{"compound": "clean GaAs(001)-c(4×4)β surface", "system": "reaction CCl4(g) → CCl3* + Cl* (dissociative adsorption) at the two atoms of one dimer (bare As and bare As), at the center dimer of a dimer block, 1.28 nm² supercell", "method": "r2SCAN+rVV10", "ZPE(adsorbed state before reaction) − ZPE(separated reactants) [eV]": 0.01, "change in zero-point energy from the separated reactants to the product [eV]": 0.00}